Calculated properties

[PBEsol with a finer k-mesh on r²SCAN+rVV10 geometries] wurtzite-phase AlN(0001) layer between two aluminum (111) contacts held at the same potential, monodomain ferroelectric 10 cation layers thick, fcc Al constrained to its in-plane lattice, abrupt interfaces (remark: the same calculation in HSE06 missed its lab check; an electrode reconstructed): electron injection barrier at the electrode from which the polarization points away = 1.82 eV, Φ_n (P pointing toward the interface) = 1.91 eV, Schottky barrier for holes Φ_Bp (P away from the contact) = 2.40 eV, Schottky barrier for holes Φ_Bp (P toward the contact) = 2.31 eV
[r²SCAN+rVV10] shorted Hf₀.₅Zr₀.₅O₂-based FeCAP (Pca21 phase, (001) orientation) with Mo(001) electrodes, MFM stack with abrupt interfaces, single-domain ordered-alloy FE of 8 cation layers, BCC molybdenum strained to the FE lattice, P counted from nonpolar cubic fluorite (remark: the same calculation in HSE06 missed its lab check; the electrode is strained by up to 5.6%): electron injection barrier at the electrode from which the polarization points away = 1.49 eV, Φ_n (P pointing toward the interface) = 1.76 eV, Schottky barrier for holes Φ_Bp (P away from the contact) = 3.12 eV, Schottky barrier for holes Φ_Bp (P toward the contact) = 2.84 eV
[TASK on r²SCAN+rVV10 geometries] P4mm PbTiO₃(001) ferroelectric capacitor with RuO₂-terminated SrRuO₃(001) top and bottom electrodes in short circuit, 17-cation-layer film, PbO termination, biaxial epitaxial strain of -2%, SrRuO₃ (cubic perovskite) strained to the film lattice, abrupt monodomain model (remark: the same calculation in HSE06 missed its lab check; sensitive to spin; carriers spilled into the film in r2SCAN+rVV10, so barriers and fields reflect a pinned band edge, not the interface): electron injection barrier at the electrode from which the polarization points away = 1.87 eV, Φ_n (P pointing toward the interface) = -0.27 eV, Schottky barrier for holes Φ_Bp (P away from the contact) = 0.70 eV, Schottky barrier for holes Φ_Bp (P toward the contact) = 2.84 eV
[r²SCAN+rVV10] a shorted capacitor of tetragonal (P4mm) BaTiO3 (001) between Ni-ended NiAl(001) electrodes, 16 cation planes thick, ending in TiO2 below and BaO above, CsCl-type NiAl strained to fit the film, abrupt single-domain model, polarized toward the top interface (remark: the same calculation in HSE06 missed its lab check; a band edge is near the Fermi level in r2SCAN+rVV10, so carriers may spill into the film): electron injection barrier at the electrode from which the polarization points away = 0.28 eV, Φ_n (P pointing toward the interface) = 0.25 eV, Schottky barrier for holes Φ_Bp (P away from the contact) = 1.95 eV, Schottky barrier for holes Φ_Bp (P toward the contact) = 1.98 eV
[TASK on r²SCAN+rVV10 geometries] orthorhombic (Pca2_1) HfO₂(001) ferroelectric capacitor with N-terminated ZrN(111) electrodes at zero bias, monodomain film of 8 cation layers, rocksalt ZrN electrodes strained to the film lattice, sharp interfaces, P relative to cubic fluorite (remark: the same calculation in HSE06 missed its lab check; the electrode is strained by up to 6.9%; an electrode reconstructed): electron injection barrier at the electrode from which the polarization points away = 3.05 eV, Φ_n (P pointing toward the interface) = 4.38 eV, Schottky barrier for holes Φ_Bp (P away from the contact) = 2.86 eV, Schottky barrier for holes Φ_Bp (P toward the contact) = 1.53 eV
[RPBE on r²SCAN+rVV10 geometries] P4mm BaTiO₃(001) ferroelectric capacitor with SrO-terminated SrRuO₃(001) top and bottom electrodes in short circuit, 17 cation planes thick, ending in TiO2, cubic perovskite SrRuO3 strained to fit the film, abrupt single-domain model, with Al in place of all the outermost cations at its top interface, polarized toward the top interface (remark: the same calculation in HSE06 missed its lab check; sensitive to spin): electron injection barrier at the electrode from which the polarization points away = 1.07 eV, Φ_n (P pointing toward the interface) = 1.04 eV, Schottky barrier for holes Φ_Bp (P away from the contact) = 0.84 eV, Schottky barrier for holes Φ_Bp (P toward the contact) = 0.87 eV
[HSE06 band edges on the r²SCAN+rVV10 line-up] a shorted capacitor of wurtzite Al0.75Sc0.25N (0001) between Ta-ended TaN(111) electrodes, 8 cation planes thick, ordered alloy with zigzag chains of the rarer cation, rock-salt TaN strained to fit the film, abrupt single-domain model (remark: this method missed its lab check; an electrode reconstructed): electron injection barrier at the electrode from which the polarization points away = 1.78 eV, Φ_n (P pointing toward the interface) = 2.03 eV, Schottky barrier for holes Φ_Bp (P away from the contact) = 3.26 eV, Schottky barrier for holes Φ_Bp (P toward the contact) = 3.01 eV
[self-consistent HSE06 on r²SCAN+rVV10 geometries] orthorhombic (Pca2_1) ZrO₂(001) ferroelectric capacitor with N-terminated WN(0001) electrodes at zero bias, 8 cation layers thick, NiAs-type WN strained to match the film, abrupt interfaces, single domain, polarization referenced to cubic fluorite (remark: the same calculation in HSE06 missed its lab check; the electrode is strained by up to 6.8%; an electrode reconstructed; a hybrid is unreliable in the metal): electron injection barrier at the electrode from which the polarization points away = 1.78 eV, Φ_n (P pointing toward the interface) = 3.53 eV, Schottky barrier for holes Φ_Bp (P away from the contact) = 3.80 eV, Schottky barrier for holes Φ_Bp (P toward the contact) = 2.05 eV
[HSE06 band edges on the r²SCAN+rVV10 line-up] zero-bias MIM junction of FE ZrO₂(001) (Pca2_1) with Re(0001) on both sides, 8 cation layers, hexagonal close-packed Re strained into lattice match with the film, sharp-interface monodomain model, P relative to Fm-3m fluorite (remark: this method missed its lab check; the electrode is strained by up to 6.0%): electron injection barrier at the electrode from which the polarization points away = 1.92 eV, Φ_n (P pointing toward the interface) = 2.51 eV, Schottky barrier for holes Φ_Bp (P away from the contact) = 3.66 eV, Schottky barrier for holes Φ_Bp (P toward the contact) = 3.06 eV
[PBEsol with a finer k-mesh on r²SCAN+rVV10 geometries] a shorted capacitor of polar (Pca21) Hf0.5Zr0.5O2 (001) between Zr-ended ZrB2(0001) electrodes, 8 cation planes thick, ordered alloy, AlB2-type ZrB2 strained to fit the film, abrupt single-domain model, polarization counted from cubic fluorite (remark: the same calculation in HSE06 missed its lab check; the film became distorted at an interface): electron injection barrier at the electrode from which the polarization points away = 0.75 eV, Φ_n (P pointing toward the interface) = 0.42 eV, Schottky barrier for holes Φ_Bp (P away from the contact) = 3.27 eV, Schottky barrier for holes Φ_Bp (P toward the contact) = 3.60 eV
[r²SCAN+rVV10] a shorted capacitor of polar (Pca21) HfO2 (001) between Nb(110) electrodes, 8 cation planes thick, bcc Nb strained to fit the film, abrupt single-domain model, polarization counted from cubic fluorite (remark: the same calculation in HSE06 missed its lab check): electron injection barrier at the electrode from which the polarization points away = 1.55 eV, Φ_n (P pointing toward the interface) = 1.78 eV, Schottky barrier for holes Φ_Bp (P away from the contact) = 3.45 eV, Schottky barrier for holes Φ_Bp (P toward the contact) = 3.21 eV
[LDA on r²SCAN+rVV10 geometries] zero-bias MIM junction of FE ZrO₂(001) (Pca2_1) with Ir(111) on both sides, 8 cation layers, mismatch taken up by straining the fcc Ir, abrupt interfaces, no domain walls, P = 0 taken at cubic fluorite (remark: the same calculation in HSE06 missed its lab check; the electrode is strained by up to 6.2%): electron injection barrier at the electrode from which the polarization points away = 2.21 eV, Φ_n (P pointing toward the interface) = 1.94 eV, Schottky barrier for holes Φ_Bp (P away from the contact) = 1.60 eV, Schottky barrier for holes Φ_Bp (P toward the contact) = 1.88 eV
[HSE06 band edges on the r²SCAN+rVV10 line-up] short-circuited Cr(001)/BaTiO₃(001)/Cr(001) capacitor with a tetragonal P4mm film, 17 cation planes thick, ending in BaO, bcc Cr strained to fit the film, abrupt single-domain model, polarity named as it started (remark: this method missed its lab check; the film lost most of its polarization as it relaxed; carriers spilled into the film in r2SCAN+rVV10, so barriers and fields reflect a pinned band edge, not the interface; rough, as the potential in the film isn't linear): electron injection barrier at the electrode from which the polarization points away = -0.06 eV, Φ_n (P pointing toward the interface) = -0.08 eV, Schottky barrier for holes Φ_Bp (P away from the contact) = 3.32 eV, Schottky barrier for holes Φ_Bp (P toward the contact) = 3.33 eV
[LDA on r²SCAN+rVV10 geometries] short-circuited Al(001)/BaTiO₃(001)/Al(001) capacitor with a tetragonal P4mm film, 17 cation planes thick, ending in BaO, fcc Al strained to fit the film, abrupt single-domain model (remark: the same calculation in HSE06 missed its lab check; an electrode reconstructed; sensitive to spin; carriers spilled into the film in r2SCAN+rVV10, so barriers and fields reflect a pinned band edge, not the interface; rough, as the potential in the film isn't linear): electron injection barrier at the electrode from which the polarization points away = -0.41 eV, Φ_n (P pointing toward the interface) = -0.43 eV, Schottky barrier for holes Φ_Bp (P away from the contact) = 2.14 eV, Schottky barrier for holes Φ_Bp (P toward the contact) = 2.15 eV
[r²SCAN+rVV10] shorted capacitor of (0001)-oriented wurtzite-type AlN with (001)-oriented, NiO₂-terminated LaNiO₃ electrodes, 8 cation planes thick, cubic perovskite LaNiO3 strained to fit the film, single domain (remark: the same calculation in HSE06 missed its lab check; an electrode reconstructed; an interface reacted; sensitive to spin): electron injection barrier at the electrode from which the polarization points away = 3.28 eV, Φ_n (P pointing toward the interface) = 3.41 eV, Schottky barrier for holes Φ_Bp (P away from the contact) = 1.65 eV, Schottky barrier for holes Φ_Bp (P toward the contact) = 1.52 eV
[r²SCAN+rVV10] shorted Hf₀.₅Zr₀.₅O₂-based FeCAP (Pca21 phase, (111) orientation) with Au(111) electrodes, 6-cation-layer film, cation-ordered, fcc Au electrodes strained to the film's lattice, monodomain, sharp interfaces, polarization referenced to the cubic fluorite phase (remark: the same calculation in HSE06 missed its lab check; the electrode is strained by up to 7.2%; an electrode reconstructed): electron injection barrier at the electrode from which the polarization points away = 2.52 eV, Φ_n (P pointing toward the interface) = 2.16 eV, Schottky barrier for holes Φ_Bp (P away from the contact) = 2.08 eV, Schottky barrier for holes Φ_Bp (P toward the contact) = 2.44 eV
[HSE06 band edges on the r²SCAN+rVV10 line-up] zero-bias MIM junction of FE Hf₀.₅Zr₀.₅O₂(001) (Pca2_1) with Ir(110) on both sides, 8-cation-layer film, cation-ordered, fcc Ir electrodes strained to the film's lattice, monodomain, sharp interfaces, polarization referenced to the cubic fluorite phase (remark: this method missed its lab check): electron injection barrier at the electrode from which the polarization points away = 2.70 eV, Φ_n (P pointing toward the interface) = 2.79 eV, Schottky barrier for holes Φ_Bp (P away from the contact) = 3.07 eV, Schottky barrier for holes Φ_Bp (P toward the contact) = 2.98 eV
[TASK on r²SCAN+rVV10 geometries] a shorted capacitor of wurtzite Al0.67Sc0.33N (0001) between Al(111) electrodes, 8 cation planes thick, ordered alloy with zigzag chains of the rarer cation, fcc Al strained to fit the film, abrupt single-domain model, with 1/3 N removed and 1/3 O added for each outermost cation at its top interface, polarized away from the top interface (remark: the same calculation in HSE06 missed its lab check): electron injection barrier at the electrode from which the polarization points away = 1.17 eV, Φ_n (P pointing toward the interface) = 1.49 eV, Schottky barrier for holes Φ_Bp (P away from the contact) = 2.80 eV, Schottky barrier for holes Φ_Bp (P toward the contact) = 2.48 eV
[spin-polarized r²SCAN+rVV10 on geometries relaxed without spin] a shorted capacitor of polar (Pca21) HfO2 (111) between W-ended WN(0001) electrodes, 6 cation planes thick, NiAs-type WN strained to fit the film, abrupt single-domain model, polarization counted from cubic fluorite (remark: the same calculation in HSE06 missed its lab check; the electrode is strained by up to 5.0%): electron injection barrier at the electrode from which the polarization points away = 1.61 eV, Φ_n (P pointing toward the interface) = 2.33 eV, Schottky barrier for holes Φ_Bp (P away from the contact) = 3.34 eV, Schottky barrier for holes Φ_Bp (P toward the contact) = 2.61 eV
[RPBE on r²SCAN+rVV10 geometries] shorted TiN/PbTiO₃/TiN ferroelectric capacitor (tetragonal P4mm film, all layers (001)-oriented), 17 cation planes thick, ending in PbO, rock-salt TiN strained to fit the film, abrupt single-domain model (remark: the same calculation in HSE06 missed its lab check; the electrode is strained by up to 8.1%; carriers spilled into the film in r2SCAN+rVV10, so barriers and fields reflect a pinned band edge, not the interface): electron injection barrier at the electrode from which the polarization points away = -0.11 eV, Φ_n (P pointing toward the interface) = -0.06 eV, Schottky barrier for holes Φ_Bp (P away from the contact) = 1.89 eV, Schottky barrier for holes Φ_Bp (P toward the contact) = 1.84 eV
[r²SCAN+rVV10] wurtzite-phase AlN(0001) layer between two tantalum (110) contacts held at the same potential, MFM stack with abrupt interfaces, single-domain FE of 8 cation layers, BCC tantalum strained to the FE lattice (remark: the same calculation in HSE06 missed its lab check): electron injection barrier at the electrode from which the polarization points away = 2.07 eV, Φ_n (P pointing toward the interface) = 2.73 eV, Schottky barrier for holes Φ_Bp (P away from the contact) = 2.88 eV, Schottky barrier for holes Φ_Bp (P toward the contact) = 2.21 eV
[RPBE on r²SCAN+rVV10 geometries] orthorhombic (Pca2_1) HfO₂(001) ferroelectric capacitor with V-terminated VN(111) electrodes at zero bias, monodomain film of 8 cation layers, rocksalt VN electrodes strained to the film lattice, sharp interfaces, P relative to cubic fluorite (remark: the same calculation in HSE06 missed its lab check): electron injection barrier at the electrode from which the polarization points away = 1.42 eV, Φ_n (P pointing toward the interface) = 1.73 eV, Schottky barrier for holes Φ_Bp (P away from the contact) = 3.17 eV, Schottky barrier for holes Φ_Bp (P toward the contact) = 2.86 eV
[TASK on r²SCAN+rVV10 geometries] a shorted capacitor of polar (Pca21) ZrO2 (001) between Nb(110) electrodes, 8 cation planes thick, bcc Nb strained to fit the film, abrupt single-domain model, polarization counted from cubic fluorite (remark: the same calculation in HSE06 missed its lab check): electron injection barrier at the electrode from which the polarization points away = 1.19 eV, Φ_n (P pointing toward the interface) = 0.83 eV, Schottky barrier for holes Φ_Bp (P away from the contact) = 3.95 eV, Schottky barrier for holes Φ_Bp (P toward the contact) = 4.31 eV
[r²SCAN+rVV10] short-circuited Pt(001)/KNbO₃(001)/Pt(001) capacitor with a tetragonal P4mm film, 17 cation planes thick, ending in NbO2, fcc Pt strained to fit the film, abrupt single-domain model (remark: the same calculation in HSE06 missed its lab check; sensitive to the k-mesh; carriers spilled into the film in r2SCAN+rVV10, so barriers and fields reflect a pinned band edge, not the interface): electron injection barrier at the electrode from which the polarization points away = 0.05 eV, Φ_n (P pointing toward the interface) = -0.48 eV, Schottky barrier for holes Φ_Bp (P away from the contact) = 1.93 eV, Schottky barrier for holes Φ_Bp (P toward the contact) = 2.45 eV
[r²SCAN+rVV10] a shorted capacitor of wurtzite Al0.86Sc0.14N (0001) between Ru(0001) electrodes, 8 cation planes thick, ordered alloy with zigzag chains of the rarer cation, hcp Ru strained to fit the film, abrupt single-domain model (remark: the same calculation in HSE06 missed its lab check): electron injection barrier at the electrode from which the polarization points away = 1.90 eV, Φ_n (P pointing toward the interface) = 2.23 eV, Schottky barrier for holes Φ_Bp (P away from the contact) = 1.99 eV, Schottky barrier for holes Φ_Bp (P toward the contact) = 1.67 eV
[PBEsol with a finer k-mesh on r²SCAN+rVV10 geometries] a shorted capacitor of polar (Pca21) Hf0.5Zr0.5O2 (111) between N-ended WN(0001) electrodes, 6 cation planes thick, ordered alloy, NiAs-type WN strained to fit the film, abrupt single-domain model, polarization counted from cubic fluorite (remark: the same calculation in HSE06 missed its lab check; an electrode reconstructed): electron injection barrier at the electrode from which the polarization points away = 1.49 eV, Φ_n (P pointing toward the interface) = 2.00 eV, Schottky barrier for holes Φ_Bp (P away from the contact) = 2.53 eV, Schottky barrier for holes Φ_Bp (P toward the contact) = 2.02 eV
[TASK on r²SCAN+rVV10 geometries] short-circuited Ag(001)/KNbO₃(001)/Ag(001) capacitor with a tetragonal P4mm film, abrupt interfaces, fcc Ag strained to match a single-domain film of 16 cation planes, NbO₂-terminated below and KO-terminated above, P_up state formed spontaneously from P_down (remark: the same calculation in HSE06 missed its lab check; sensitive to the k-mesh; carriers spilled into the film in r2SCAN+rVV10, so barriers and fields reflect a pinned band edge, not the interface): electron injection barrier at the electrode from which the polarization points away = -0.61 eV, Φ_n (P pointing toward the interface) = 0.72 eV, Schottky barrier for holes Φ_Bp (P away from the contact) = 3.06 eV, Schottky barrier for holes Φ_Bp (P toward the contact) = 1.73 eV
[RPBE on r²SCAN+rVV10 geometries] a shorted capacitor of tetragonal (P4mm) PbZr0.5Ti0.5O3 (001) between SrO-ended SrMoO3(001) electrodes, 17 cation planes thick, ending in (Zr,Ti)O2, ordered alloy, cubic perovskite SrMoO3 strained to fit the film, abrupt single-domain model (remark: the same calculation in HSE06 missed its lab check; carriers spilled into the film in r2SCAN+rVV10, so barriers and fields reflect a pinned band edge, not the interface): electron injection barrier at the electrode from which the polarization points away = 1.14 eV, Φ_n (P pointing toward the interface) = -0.49 eV, Schottky barrier for holes Φ_Bp (P away from the contact) = 1.37 eV, Schottky barrier for holes Φ_Bp (P toward the contact) = 3.01 eV
[PBEsol with a finer k-mesh on r²SCAN+rVV10 geometries] a shorted capacitor of wurtzite ZnO (0001) between Ta-ended TaN(111) electrodes, 8 cation planes thick, rock-salt TaN strained to fit the film, single domain (remark: the same calculation in HSE06 missed its lab check; an interface reacted; sensitive to the k-mesh; carriers spilled into the film in r2SCAN+rVV10, so barriers and fields reflect a pinned band edge, not the interface): electron injection barrier at the electrode from which the polarization points away = -0.50 eV, Φ_n (P pointing toward the interface) = -0.45 eV, Schottky barrier for holes Φ_Bp (P away from the contact) = 1.21 eV, Schottky barrier for holes Φ_Bp (P toward the contact) = 1.16 eV
[HSE06 band edges on the r²SCAN+rVV10 line-up] a shorted capacitor of polar (Pca21) Hf0.5Zr0.5O2 (001) between Pt(111) electrodes, 8 cation planes thick, ordered alloy, fcc Pt strained to fit the film, abrupt single-domain model, polarization counted from cubic fluorite (remark: this method missed its lab check; the electrode is strained by up to 5.7%; an electrode reconstructed): electron injection barrier at the electrode from which the polarization points away = 3.22 eV, Φ_n (P pointing toward the interface) = 3.34 eV, Schottky barrier for holes Φ_Bp (P away from the contact) = 2.53 eV, Schottky barrier for holes Φ_Bp (P toward the contact) = 2.41 eV
[HSE06 band edges on the r²SCAN+rVV10 line-up] wurtzite-phase ZnO(0001) layer between two gold (111) contacts held at the same potential, monodomain ferroelectric 8 cation layers thick, fcc Au constrained to its in-plane lattice, abrupt interfaces (remark: this method missed its lab check; an electrode reconstructed; carriers spilled into the film in r2SCAN+rVV10, so barriers and fields reflect a pinned band edge, not the interface): electron injection barrier at the electrode from which the polarization points away = 1.00 eV, Φ_n (P pointing toward the interface) = 0.42 eV, Schottky barrier for holes Φ_Bp (P away from the contact) = 1.56 eV, Schottky barrier for holes Φ_Bp (P toward the contact) = 2.14 eV
[PBEsol with a finer k-mesh on r²SCAN+rVV10 geometries] TiN/Al₀.₆₇Sc₀.₃₃N/TiN stack in short circuit ((0001)-oriented wurtzite film, Ti-terminated (111) electrodes), 8 cation planes thick, ordered alloy with zigzag chains of the rarer cation, rock-salt TiN strained to fit the film, abrupt single-domain model, with 1 N added for each outermost cation at its top interface, polarized away from the top interface (remark: the same calculation in HSE06 missed its lab check; the electrode is strained by up to 5.6%; an electrode reconstructed): electron injection barrier at the electrode from which the polarization points away = 1.80 eV, Φ_n (P pointing toward the interface) = 1.34 eV, Schottky barrier for holes Φ_Bp (P away from the contact) = 0.95 eV, Schottky barrier for holes Φ_Bp (P toward the contact) = 1.41 eV